Computed values

According to HSE06, a magnesium-on-silicon substitution (MgSi) in β-SiC (N↑ − N↓ equivalent to 3 μB at q = +1 and 2 μB at q = 0) (remark: such values missed their lab check) has a reorganization energy in charge state +1, from the optimized geometry of charge state 0 of 0.31 eV, a Huang–Rhys factor for lattice relaxation after the charge-state change 0 → +1, evaluated in charge state +1 of 4.7, an energy of the effective phonon mode at charge +1, 1D configuration coordinate for the +1/0 transition of 57 meV, a reorganization energy in charge state 0, from the optimized geometry of charge state +1 of 0.35 eV, a Huang–Rhys factor for lattice relaxation after the charge-state change +1 → 0, evaluated in charge state 0 of 4.9 and an energy of the effective phonon mode at charge 0, 1D configuration coordinate for the +1/0 transition of 62 meV.
According to r²SCAN, nickel at an interstitial site (Ni_i) in corundum (Al2O3) (N↑ − N↓ equivalent to 2 μB at q = +2 and 1 μB at q = +1) (remark: such values missed their lab check) has a reorganization energy in charge state +2, from the optimized geometry of charge state +1 of 1.51 eV, a Huang–Rhys factor for lattice relaxation after the charge-state change +1 → +2, evaluated in charge state +2 of 20, an energy of the effective phonon mode at charge +2, 1D configuration coordinate for the +2/+1 transition of 67 meV, a reorganization energy in charge state +1, from the optimized geometry of charge state +2 of 1.47 eV, a Huang–Rhys factor for lattice relaxation after the charge-state change +2 → +1, evaluated in charge state +1 of 20 and an energy of the effective phonon mode at charge +1, 1D configuration coordinate for the +2/+1 transition of 65 meV.
According to r²SCAN, Au on Mg's site in MgO [Fm-3m] (net spin 0 μB at charge +3 and 1 μB at charge +2) (remark: such values missed their lab check) has a reorganization energy in charge state +3, from the optimized geometry of charge state +2 of 1.16 eV, a Huang–Rhys factor for lattice relaxation after the charge-state change +2 → +3, evaluated in charge state +3 of 16, an energy of the effective phonon mode at charge +3, 1D configuration coordinate for the +3/+2 transition of 64 meV, a reorganization energy in charge state +2, from the optimized geometry of charge state +3 of 1.42 eV, a Huang–Rhys factor for lattice relaxation after the charge-state change +3 → +2, evaluated in charge state +2 of 21 and an energy of the effective phonon mode at charge +2, 1D configuration coordinate for the +3/+2 transition of 61 meV.
According to DD-r²SCAN, the vacancy-zirconium pair (VO–ZrGa) in beta-Ga2O3 (Ga site of CN 6 (mean Ga–O 2.00 Å) plus O site of CN 4 (mean O–Ga 2.01 Å), net spin 1 μB at charge +2, 0 μB at charge +1, metastable at charges +2 and +1) (remark: one charge is never the lowest (negative U); the pair isn't bound at some charges; such values missed their lab check) has a reorganization energy in charge state +2, from the optimized geometry of charge state +1 of 1.29 eV, a Huang–Rhys factor for lattice relaxation after the charge-state change +1 → +2, evaluated in charge state +2 of 44, an energy of the effective phonon mode at charge +2, 1D configuration coordinate for the +2/+1 transition of 25 meV, a reorganization energy in charge state +1, from the optimized geometry of charge state +2 of 1.29 eV, a Huang–Rhys factor for lattice relaxation after the charge-state change +2 → +1, evaluated in charge state +1 of 39 and an energy of the effective phonon mode at charge +1, 1D configuration coordinate for the +2/+1 transition of 28 meV.